Computed values

When RuTaSi in Pnma, #62 is calculated with GGA-PBE, the net magnetic moment is 0.00 μB per atom.
We ran r²SCAN+rVV10 on yellow-phase PbCsI3 and found that its net magnetic moment is 0.00 μB per atom.
When K2TlBiCl6 in Pc is calculated with r²SCAN+rVV10, the net magnetic moment is 0.00 μB per atom.
We ran PBEsol, harmonic on MnMg2H7 in Cmcm, #63 and found that its lowest optical phonon at Γ (negative if imaginary) by PBEsol is 109 cm⁻¹, its highest phonon at Γ without the LO shift by PBEsol is 2110 cm⁻¹, its lowest phonon among the waves that double the cell (negative if imaginary) by PBEsol is -11 cm⁻¹ and its top of the phonon spectrum by PBEsol is 2110 cm⁻¹.
We ran r²SCAN+U on CrK2I4F in P4/mmm, #123 and found that its volume is 35.3 Å³ per atom.
We ran HSE on BiSbTeS2 in P21/c, #14 and found that its calculated band gap is 1.44 eV.
We ran PBEsol+DMFT at 600 K with a fixed double counting, paramagnetic on Ti2CoS4 in Fd-3m, #227 (double counting: fixed, kelvin: 600) and found that its paramagnet's gap by DMFT is 0.0 eV, its mass enhancement by DMFT is 4.5, its electronic heat capacity coefficient γ by DMFT, per formula unit is 124.3 mJ/(mol K²), its paramagnet's largest lasting local moment along one axis by DMFT is 1.7 μB and its largest instantaneous local moment along one axis by DMFT is 1.96 μB.
We ran HSE on SO2Cl2 in Fdd2, #43 and found that its calculated least direct gap is 5.55 eV.
We ran GGA-PBE on Y2HgF7 in C2/m and found that its calculated least direct gap is 2.66 eV.
We ran r²SCAN+rVV10 on HgLiPO4 in P-421m, #113 and found that its formation energy is -1.98 eV per atom.
We ran diffusion Monte Carlo on cohesion (with LDA's fixed nodes, against r²SCAN+rVV10) on ICl3 in P-1, #2 and found that its correction by diffusion Monte Carlo to the cohesive energy is -0.20 eV per atom.
We ran r²SCAN on ordered TiGa0.5Al0.5 in P4/mmm, #123 and found that its volume is 15.7 Å³ per atom.
When tetragonal InTlSe2 is calculated with r²SCAN+rVV10, the formation energy is -0.67 eV per atom.
When NbNaOBr4 in C2, #5 is calculated with rev-vdW-DF2, the volume is 26.0 Å³ per atom.
We ran r²SCAN on an AlMgLa(2 0 1) slab in Pnma, #62 and found that its work function is 3.20 eV.
When Zn2CaP2 in P-3m1, #164 is calculated with HSE, the calculated least direct gap is 1.96 eV.